Computed values

Compound; Space group; System; Functional; Result
Ge2Si; P-3m1; +1.5% biaxial strain in the (0001) plane; DFT-PBEsol; "elastic strain energy 5.505 meV atom⁻¹; half-trace of the in-plane stress tensor (compression negative) 2.631 GPa"
wurtzite ZnTe; -; +1.2% equibiaxial strain in (10-10); vdW-DF3-opt1; "elastic strain energy 1.714 meV atom⁻¹; half-trace of the in-plane stress tensor (compression negative) 1.098 GPa"
PbCsBr3; #167; -3% equibiaxial strain in (0001); MACE-MPA-0+D3(BJ) (machine-learned potential); "elastic strain energy 6.959 meV atom⁻¹; half-trace of the in-plane stress tensor (compression negative) -0.863 GPa"
NiBaO3; #186; +1.5% [11-20] uniaxial strain; DFT-PBEsol; "elastic strain energy 1.197 meV atom⁻¹; uniaxial stress (tension positive) 1.940 GPa"
Zn4HgSTe4; #160; -0.5% [1-100] uniaxial strain; r2SCAN+D3(BJ); "elastic strain energy 0.123 meV atom⁻¹; uniaxial stress (tension positive) -0.290 GPa"
SiC; P-6m2; -3% uniaxial strain along [0001], other dimensions held; r2SCAN+rVV10; "elastic strain energy 1.404 meV atom⁻¹; uniaxial stress (tension positive) -1.046 GPa"
InGa5Sb6; P3m1; -1% biaxial strain in the (10-10) plane; DFT-PBEsol; "elastic strain energy 1.964 meV atom⁻¹; half-trace of the in-plane stress tensor (compression negative) -1.076 GPa"
CsRb2MgBr5; Immm; -0.75% biaxial strain in the (100) plane; mBEEF; "elastic strain energy 0.654 meV atom⁻¹; half-trace of the in-plane stress tensor (compression negative) -0.284 GPa"
BiAg2AsO6; #5; -1.2% [100] uniaxial strain; DFT-HSE06; "elastic strain energy 1.071 meV atom⁻¹; uniaxial stress (tension positive) -1.934 GPa"
Al2In2NP3; #38; -4.5% equibiaxial strain in (001); GFN1-xTB (tight binding); "elastic strain energy 23.23 meV atom⁻¹; half-trace of the in-plane stress tensor (compression negative) -3.966 GPa"
Ti2CSi; #194; +1.5% equibiaxial strain in (0001); mBEEF; "elastic strain energy 4.823 meV atom⁻¹; half-trace of the in-plane stress tensor (compression negative) 5.000 GPa"
MgCdTeS; Pm; +5.4% shear strain between [001] and [010]; DFT-r2SCAN; "elastic strain energy 3.190 meV atom⁻¹; shear stress component 0.644 GPa"
rutile GeO2; P42/mnm; -1.5% biaxial strain in the (110) plane; DFT-PBEsol; "elastic strain energy 8.972 meV atom⁻¹; half-trace of the in-plane stress tensor (compression negative) -10.50 GPa"
zincblende CdS; #216; -1.5% [111] uniaxial strain; DFT-PBEsol; "elastic strain energy 1.203 meV atom⁻¹; uniaxial stress (tension positive) -1.005 GPa"
Mn2B; #140; +2% equibiaxial strain in (100); MACE-MPA-0 (machine-learned potential); "elastic strain energy 10.32 meV atom⁻¹; half-trace of the in-plane stress tensor (compression negative) 9.027 GPa"
Ta2Zr2SiGe; #74; -1% equibiaxial strain in (001); PET-OMAD-S (machine-learned potential); "elastic strain energy 3.507 meV atom⁻¹; half-trace of the in-plane stress tensor (compression negative) -3.218 GPa"